Within rev-vdW-DF2//r2SCAN+rVV10, SiH3(NiPr2) on chlorinated monoclinic HfO2(-111) with 2.3 terminal and 6.9 bridging Cl per nm² (intact molecule, surface coverage 0.76 nm^-2) (remark: not checked against measurements) is found to have an E_slab+ads − E_slab − E_ads,free of -0.46 eV. Within HSE06-D3//r2SCAN+rVV10, SiH2Cl2 on SH/H-terminated Ge(100)-(2×1), one of each per dimer, with the SH groups all on one side of the dimer row (intact molecule, surface coverage 0.78 nm^-2) (remark: not checked against measurements) is found to have an E_slab+ads − E_slab − E_ads,free of -0.51 eV. atomic Cl adsorbed on Si-terminated NbSi2(10-12) precovered with 16.9 Nb per nm² (1.53 nm² cell) was studied in optB88-vdW//rev-vdW-DF2 (remark: the same calculation in rev-vdW-DF2 missed its lab check on clean surfaces; the surface itself rearranges; the layer rearranges into a lower form than its reference; an adsorbed state may be short-lived; the layer is metastable), where its chemisorption or physisorption energy (negative if bound) equals -4.97 eV and its change in adsorption energy relative to the clean surface (positive = weaker binding) equals -1.30 eV. Within RPBE//rev-vdW-DF2, Ir(CH2CHCH2)(CO)3 adsorbed on Ir(111) precovered with 3.1 CH2CHCH2 per nm² (1.61 nm² cell) (remark: the same calculation in rev-vdW-DF2 missed its lab check on clean surfaces; a bond is so stretched that an adsorbate may be little more than its pieces; a ligand is bound by another atom than usual) is found to have a chemisorption or physisorption energy (negative if bound) of 0.33 eV. SiH3Cl adsorbed on Si-terminated PtSi(011) (axes b < a < c) precovered with 4.4 PF3 per nm² (simulation cell of 1.58 nm² in the surface plane) was studied in r2SCAN+rVV10//rev-vdW-DF2 (remark: the same calculation in rev-vdW-DF2 missed its lab check on clean surfaces; the layer rearranges into a lower form than its reference; the search may have missed a lower arrangement of the layer), where its chemisorption or physisorption energy (negative if bound) equals -0.31 eV and its change in adsorption energy relative to the clean surface (positive = weaker binding) equals 0.04 eV. InMe3 adsorbed on Si(111), with one F on each top Si atom (intact molecule, surface coverage 0.87 nm^-2) was studied in HSE06-D3//r2SCAN+rVV10 (remark: not checked against measurements; an idealized termination), where its E_slab+ads − E_slab − E_ads,free equals -0.42 eV. SiF2 adsorbed on Si-terminated ZrSi2(021) (axes c < a < b) was studied in r2SCAN+rVV10//rev-vdW-DF2 (remark: the same calculation in rev-vdW-DF2 missed its lab check), where its chemisorption or physisorption energy (negative if bound) equals -2.57 eV and its formation energy referenced to gas-phase HF, SiH4 and H2 equals -3.42 eV. Within r2SCAN+rVV10//rev-vdW-DF2, AlFI2 adsorbed on Al-terminated Ni2Al3(10-11) (remark: the same calculation in rev-vdW-DF2 missed its lab check) is found to have a chemisorption or physisorption energy (negative if bound) of -2.89 eV and a formation energy (reference phases: Al(s), HF(g), HI(g), H2(g)) of -6.04 eV. Within vdW-DF2, the AsH3 adsorption complex on clean Cu(100) (intact molecule, surface coverage 0.99 nm^-2) (remark: the same calculation in r2SCAN+rVV10 missed its lab check) is found to have an E_slab+ads − E_slab − E_ads,free of -0.35 eV. CH3CHCH2 adsorbed on Si/Ti-terminated C54-TiSi2(131) (axes a < b < c) was studied in rev-vdW-DF2 (remark: this method missed its lab check), where its chemisorption or physisorption energy (negative if bound) equals -1.30 eV and its formation energy relative to CH4(g) and H2(g) equals 1.54 eV. Within ωB97M-V//r2SCAN+rVV10, SiHCl3 on clean AlN(10-10) (intact molecule, surface coverage 1.08 nm^-2) (remark: not checked against measurements; partly dissociated, with a bond stretched by over 18%; at best metastable, as a reacted form is lower in r2SCAN+rVV10) is found to have an E_slab+ads − E_slab − E_ads,free of -3.06 eV. Within r2SCAN+rVV10//rev-vdW-DF2, adsorbed RuF5 on Ru(0001) with preadsorbed Al at 13.8 atoms/nm² (simulation cell of 1.02 nm² in the surface plane) (remark: the same calculation in rev-vdW-DF2 missed its lab check on clean surfaces; an adsorbed state may be short-lived; it may split as it lands) is found to have a chemisorption or physisorption energy (negative if bound) of -7.30 eV and a change in adsorption energy relative to the clean surface (positive = weaker binding) of -2.39 eV. Within HSE06-D3//r2SCAN+rVV10, O3 adsorbed on the hydroxylated monoclinic ZrO2 (001) surface (7.5 bridging OH/nm²) (intact molecule, surface coverage 0.93 nm^-2) (remark: not checked against measurements) is found to have an E_slab+ads − E_slab − E_ads,free of -0.30 eV. Within HSE06-D3//r2SCAN+rVV10, CF2 adsorbed on bare anatase TiO2(001) (coverage 0.78 per nm², intact) (remark: not checked against measurements; the real surface's reconstruction is left out; the surface is metastable, as it has a lower form; at best metastable, as a reacted form is lower in r2SCAN+rVV10; a bond of the surface opens) is found to have an E_slab+ads − E_slab − E_ads,free of -3.01 eV. Within r2SCAN+rVV10//rev-vdW-DF2, adsorbed Al(CH3)2Cl on the aluminum-terminated (110) surface of Al3Ti already bearing 3.6 CH3CH(CH3)O per square nanometer (simulation cell of 1.4 nm² in the surface plane) (remark: the same calculation in rev-vdW-DF2 missed its lab check on clean surfaces; the layer rearranges into a higher form than its reference, and a lower one may exist; an adsorbed state may be short-lived) is found to have a chemisorption or physisorption energy (negative if bound) of -1.08 eV. adsorbed CO2 on the Al-terminated ZrAl3(110) slab in the D0₂₃ structure was studied in r2SCAN+rVV10//rev-vdW-DF2 (remark: the same calculation in rev-vdW-DF2 missed its lab check), where its chemisorption or physisorption energy (negative if bound) equals -1.05 eV and its formation energy referenced to gas-phase H2O, CH4 and H2 equals 1.27 eV. Within RPBE//rev-vdW-DF2, CoCl2* on Co/Si-terminated CoSi(100) precovered with 3.4 N(CH3)2/nm² (simulation cell of 1.17 nm² in the surface plane) (remark: the same calculation in rev-vdW-DF2 missed its lab check on clean surfaces) is found to have a chemisorption or physisorption energy (negative if bound) of -1.51 eV and a change in adsorption energy relative to the clean surface (positive = weaker binding) of 1.10 eV. Within r2SCAN+rVV10//rev-vdW-DF2, F adatom on the mixed Ru/Si-terminated (110) surface of CsCl-type RuSi with 3.1 Cl per nm² preadsorbed (simulation cell of 0.97 nm² in the surface plane) (remark: the same calculation in rev-vdW-DF2 missed its lab check on clean surfaces) is found to have a chemisorption or physisorption energy (negative if bound) of -4.61 eV and a change in adsorption energy relative to the clean surface (positive = weaker binding) of -0.10 eV. C2H4 on GaN(0001) with 75% of top Ga sites capped by OH and 25% by H2O (intact molecule, surface coverage 0.95 nm^-2) was studied in ωB97M-V//r2SCAN+rVV10 (remark: not checked against measurements; the slab has an unscreened polarization field; the surface is metastable, as it has a lower form), where its E_slab+ads − E_slab − E_ads,free equals -0.27 eV. Within RPBE//rev-vdW-DF2, TaH3Cp2 adsorbed on N-terminated ε-TaN(10-11) (remark: the same calculation in rev-vdW-DF2 missed its lab check; an adsorbate's ring lies on the surface, and has nearly left its metal) is found to have a chemisorption or physisorption energy (negative if bound) of -1.39 eV and a formation energy, ΔE_form, using solid Ta, CH4 gas and H2 gas as references of 10.93 eV. Within RPBE//rev-vdW-DF2, Al(CH3CH(CH2)CH3)3 adsorbed on Al/Sc-terminated Al3Sc(111) precovered with 6.9 Cl per nm² (simulation cell of 2.03 nm² in the surface plane) (remark: the same calculation in rev-vdW-DF2 missed its lab check on clean surfaces) is found to have a chemisorption or physisorption energy (negative if bound) of 0.86 eV. Within rev-vdW-DF2//r2SCAN+rVV10, MeOH adsorbed on hydroxylated tetragonal SrTiO3(001), SrO-ended, with 3.3 OH that bridge two Sr and 3.3 lattice OH per nm² (intact molecule, surface coverage 0.83 nm^-2) (remark: not checked against measurements; the real surface's reconstruction is left out; the surface is metastable, as it has a lower form) is found to have an E_slab+ads − E_slab − E_ads,free of -0.96 eV. AlH3(N(CH3)3) on Al/Ni-terminated NiAl(110) with 3.2 PF3 nm⁻² preadsorbed (simulation cell of 0.94 nm² in the surface plane) was studied in RPBE//rev-vdW-DF2 (remark: the same calculation in rev-vdW-DF2 missed its lab check on clean surfaces), where its chemisorption or physisorption energy (negative if bound) equals -0.70 eV and its change in adsorption energy relative to the clean surface (positive = weaker binding) equals 0.36 eV. Al(hfac)(CH3)2 adsorbed on Rh(100) (hfac: hexafluoroacetylacetonate) was studied in r2SCAN+rVV10//rev-vdW-DF2 (remark: the same calculation in rev-vdW-DF2 missed its lab check), where its chemisorption or physisorption energy (negative if bound) equals -3.62 eV and its E_f [Al(s)/CH4(g)/H2O(g)/HF(g)/H2(g) references] equals 6.35 eV. CH3NCH2 on Al3Ta(110) with Al termination and an O precoverage of 8.6 per nm² (simulation cell of 1.4 nm² in the surface plane) was studied in rev-vdW-DF2 (remark: this method missed its lab check on clean surfaces; the surface itself rearranges; the layer has a lower arrangement that the search missed; the search may have missed a lower arrangement of the layer), where its chemisorption or physisorption energy (negative if bound) equals -2.06 eV. Within r2SCAN+rVV10//rev-vdW-DF2, HCOOH adsorbed on CO-precovered Mo(110) with 7.1 CO per nm² (simulation cell of 1.12 nm² in the surface plane) (remark: the same calculation in rev-vdW-DF2 missed its lab check on clean surfaces) is found to have a chemisorption or physisorption energy (negative if bound) of -1.73 eV and a change in adsorption energy relative to the clean surface (positive = weaker binding) of 0.21 eV. Co(CO)3(NO) on CoSi2(111) with Si termination and an I precoverage of 5.4 per nm² (simulation cell of 1.12 nm² in the surface plane) was studied in rev-vdW-DF2 (remark: this method missed its lab check on clean surfaces), where its chemisorption or physisorption energy (negative if bound) equals -0.30 eV and its change in adsorption energy relative to the clean surface (positive = weaker binding) equals 0.09 eV. O2/β-Si3N4(10-10) with 4.5 NH2 and 4.5 NH per nm² (intact molecule, surface coverage 0.76 nm^-2) was studied in r2SCAN+rVV10 (remark: not checked against measurements; at best metastable, as a reacted form is lower in r2SCAN+rVV10), where its E_slab+ads − E_slab − E_ads,free equals -0.17 eV. I adatom on Si-terminated tetragonal MoSi2(112) at an I precoverage of 5.6 nm⁻² (simulation cell of 1.24 nm² in the surface plane) was studied in r2SCAN+rVV10//rev-vdW-DF2 (remark: the same calculation in rev-vdW-DF2 missed its lab check on clean surfaces; the surface itself rearranges; the layer rearranges into a higher form than its reference, and a lower one may exist), where its chemisorption or physisorption energy (negative if bound) equals -1.76 eV and its change in adsorption energy relative to the clean surface (positive = weaker binding) equals 1.03 eV. Within rev-vdW-DF2//r2SCAN+rVV10, CO on freestanding 1L-MoSe2 (intact molecule, surface coverage 0.66 nm^-2) (remark: not checked against measurements) is found to have an E_slab+ads − E_slab − E_ads,free of -0.10 eV. HCl on δ-Ni2Si(100) in the b < a < c setting, Ni-terminated, precovered with H (11.5 nm⁻²) (simulation cell of 1.05 nm² in the surface plane) was studied in optB88-vdW//rev-vdW-DF2 (remark: the same calculation in rev-vdW-DF2 missed its lab check on clean surfaces; an adsorbed state may be short-lived), where its chemisorption or physisorption energy (negative if bound) equals -0.28 eV and its change in adsorption energy relative to the clean surface (positive = weaker binding) equals 0.21 eV. Within r2SCAN+rVV10, ZnEt2 adsorbed on bare zinc-blende ZnS(110) (intact molecule, surface coverage 0.82 nm^-2) (remark: this method missed its lab check) is found to have an E_slab+ads − E_slab − E_ads,free of -1.09 eV.